Calculated properties

compound	space group	case	method	remark	E_f [eV/atom]
CaAl2Si2-type Mg2BaAs2	-	-	r2SCAN+rVV10	-	-1.2
Ta2.5V2.5Ge3	I4/mcm	random alloy	r2SCAN	-	-0.4
Pb0.057Zn0.943Se	F-43m	random solid solution	r2SCAN	-	-0.8
Pd0.75Pt0.25Te2	P-3m1	random solid solution	r2SCAN+rVV10	-	-0.4
Mg0.938Mn0.062Te	P63mc	random alloy	r2SCAN+rVV10	-	-1.0
InAg8	I4/mmm	-	r2SCAN	-	0.0
GaAsS4	P21/c	-	r2SCAN+rVV10	-	-0.3
GdGa0.25Al0.75O3	Pnma	random solid solution	r2SCAN	-	-3.4
Gd8Sn3O8	C2/m	-	r2SCAN	-	-2.8
V0.375Pb0.625O	P4/nmm	random solid solution	r2SCAN+rVV10	The cell didn't keep the structure that is given, since its atoms moved up to 1.7 Å from their sites, so its values are those of a distorted form	-1.5
Bi0.733As1.267Te3	R-3m	random alloy	r2SCAN+rVV10	-	-0.1
Sc2SbS	Pnma	-	r2SCAN	-	-1.6